compound  symmetry  case  functional  remark  result
Sr₂Au₅Al₅  Pmmm, #47  Hg-on-Al substitution (next to 3 Al and 5 Au), 1 in 10  TPSS  -  density of states N(E) averaged over approximately EF ± 0.4 eV 0.383 states/eV per atom
Cs₂In₂As₂O  C2/m, #12  -  HSE12  -  calculated bandgap energy 1.90 eV
Ca2Al2O5  Ima2  Mo substituting for Al (6-fold site), 1 in 8  PBEsol  -  net spin magnetic moment per cell 3 μ_B
TlHBr₂  -  (100) thin film, about 7 Å thick (on the ordered crystal's own axes), with I for the outermost Br  LDA  -  EA 3.60 eV
Fe₂CoSn  F4̄3m, #216  -  r2SCAN+rVV10  -  density of states N(E) averaged over approximately EF ± 0.4 eV 0.713 states/eV per atom; spin polarization near the Fermi level -50.90 %; largest atomic spin magnetic moment 2.945 μ_B
Mg₃Zn₄S₇  Cm, #8  neutral vacant S site (site 7 of 7), 42-atom cell  HSE06  -  calculated largest gap near EF 2.822 eV; calculated E_LUMO − E_HOMO 2.822 eV
GaAl₅N₆  P3m1, #156  C-on-N substitution (site 5 of 6), 16.7% C  PBEsol  -  calculated E_LUMO − E_HOMO 0.000 eV
Ti₂Co₄GaAl  P4/mmm, #123  Sn-on-Al substitution, 1 in 4  PBEsol+DMFT  -  maximum long-time d-shell magnetic moment in the paramagnetic phase 0.439 μ_B; largest instantaneous d-electron local moment 1.582 μ_B
MnFeS₃  P2₁/m, #11  (110) slab, 11.2 Å film  PBEsol  doubtful  density of states N(E) averaged over approximately EF ± 0.2 eV 0.696 states/eV per atom; spin polarization near the Fermi level 1.31 %; largest atomic spin magnetic moment 2.828 μ_B
Cu₄CrSe₄  I4̄2m, #121  Mo-on-Cr substitution, 1 in 4  r2SCAN  doubtful: it includes the strain energy of another functional's geometry  energy of substitution 0.43 eV
ordered CdS₀.₁₂₅Te₀.₈₇₅  Amm2, #38  neutral vacant Cd site (site 1 of 4), 32-atom cell, from the pure elements  r2SCAN+SOC  doubtful: it includes the strain energy of another functional's geometry  formation energy 2.66 eV
Ba2Zn2AsSbF2  P4mm  Ga substituting for Zn, 1 in 8  r2SCAN+SOC  doubtful  energy of substitution 0.38 eV
Mg₄PdAu₂  -  (0001) thin film, about 15 Å thick (on the ordered crystal's own axes), with Cd for the outermost Mg  PBEsol  -  density of states N(E) averaged over approximately EF ± 0.2 eV 0.329 states/eV per atom
In7Sn2  P-31m  neutral In interstitial, 27-atom cell  PBEsol  -  density of states N(E) averaged over approximately EF ± 0.4 eV 0.476 states/eV per atom
ZrSSe  P3m1  Cl substituting for Se (site 5 of 5), 1 in 15  HSE06+D3(BJ)  doubtful: it includes the strain energy of another functional's geometry  energy of substitution -0.45 eV
Mg6Cd2Zn4Te3S9  Pm  -  r2SCAN  doubtful: it includes the strain energy of another functional's geometry  mixing energy relative to Mg₃CdZn₂S₆ and Mg₃CdZn₂Te₆ in the R3m structure 75.60 meV/atom
ZrIr₂Si  Cmcm, #63  (001) slab, 3.4 Å film  PBEsol  -  density of states N(E) averaged over approximately EF ± 0.2 eV 1.578 states/eV per atom
RbClF₆  R3̄, #148  -  PBEsol  -  average volume per atom 15.7 Å³ per atom
In2Ga2PSb3  P3m1  (11-20) surface, 8.7 Å film  HSE06  -  EA 3.64 eV
GaAl7P8  P-42m  Hg substituting for Al (site 2 of 4), 1 in 14  MACE-MPA-0 (machine-learned potential)  -  energy of substitution 1.77 eV
monoclinic As₂Se₃  P2₁/c, #14  Si-on-As substitution (site 2 of 2), 1 in 16  MACE-MPA-0+D3(BJ) (machine-learned potential)  -  energy of substitution -0.11 eV
CaTi₂O₄  Cmcm, #63  Se-on-O substitution (next to 2 Ca and 3 Ti), 1 in 24  r2SCAN  -  energy of substitution 6.28 eV
Pd3Au4Cu  C2/m  (010) surface, 6.0 Å film  HISS  doubtful  density of states N(E) averaged over approximately EF ± 0.2 eV 0.296 states/eV per atom
ScZr₈  -  (001) thin film, about 9 Å thick, with Y for the outermost Sc  PBEsol  -  average nearest-neighbor distance 2.998 Å; vertical distance between the top and bottom atoms 7.319 Å; minimum distance d_min from a substitution site to any atom in the rest of the slab 3.280 Å